DFT results

| Compound | Symmetry | Theory | Result |
|---|---|---|---|
| CsPu(PO4)2 | P-3 | r²SCAN+U | magnitude of the spin contribution to the plutonium magnetic moment in the presence of SOC 2.65 μB; total spin magnetic moment with spin-orbit coupling 2.85 μB per formula unit |
| RhPt6Cu | P4/mmm | r2SCAN meta-GGA | magnitude of the spin contribution to the rhodium magnetic moment in the presence of SOC 0.84 μB; magnitude of the spin contribution to the platinum magnetic moment in the presence of SOC 0.17 μB; total spin magnetic moment with spin-orbit coupling 1.78 μB per formula unit |